Calculated properties

4H-SiC:N (P63mc, [N] = 1.0×10²¹ cm⁻³, 2.08% of C sites), neutral dopant in a periodic supercell, quasi-cubic site with 4 Si neighbors, undoped r2SCAN lattice parameters, 3m site symmetry, without SOC by HSE06 on r2SCAN geometries (remark: not checked against measurements) => computed band gap of the undoped host 3.136 eV
Sn-substituted GaN (P63mc, Ga-site dopant fraction 6.25%, dopant concentration 2.7×10²¹ cm⁻³), periodic dopants in charge state q = 0, undoped lattice parameters from r2SCAN, w/o SOC by LAK on r2SCAN geometries (remark: not checked against measurements) => computed band gap of the undoped host 2.704 eV